CuCl2(001) slab, reaction Cu(C2H5)* + Cl* + C2H6(g) → Cu(C2H5)2* + HCl(g) at a top Cu atom (originally bonded to 4 Cl), simulation cell with a 1.67 nm² cross-section parallel to the surface by r²SCAN+rVV10 (remark: not checked against measurements; a lower magnetic state may exist; a state may be metastable; an electron also moves, which the equation doesn't show; its electronic state is in doubt) -> reaction energy for uptake of the ligand 1.54 eV